Calculated properties

According to SG4, MgPt7Ge2Bi2 (Fmmm) has a density of states within about 0.4 eV of the Fermi level of 0.553 states/eV per atom.

According to hybrid DFT (HSE06), a neutral niobium vacancy defect (site 1 of 2) in Nb2Mo4IrAl (Pm) (32-atom supercell, referenced to the pure elements) (remark: doubtful: it includes the strain energy of another functional's geometry) has a formation energy of 3.54 eV.

According to MACE-MPA-0 (machine-learned potential), a neutral silicon vacancy defect in La5GeSi2 (Fmmm) (32-atom supercell, referenced to the pure elements) has a formation energy of 2.28 eV.

According to DFT (r2SCAN), Sc8Ag4LiMg2Cu (Imm2) has a density of 4.635 g/cm³, a mean distance to the nearest neighbour of 2.900 Å, a lattice constant a of 6.894 Å, a lattice constant b of 9.691 Å, a lattice constant c of 9.762 Å and a mean distance from Cu to its 6 nearest neighbours of 2.870 Å.